Computed values

As measured, CeO2 (Fm-3m) has a mean surface energy of 0.86 J/m² (surface enthalpy, hydrated surface, averaged over facets, calorimetry on nanoparticles). PBE gives the (001) surface plane of cerium oxide CeO2 (I4_1/amd, No. 141) (film thickness 5.9 Å) a surface formation energy of 0.73 J m-2.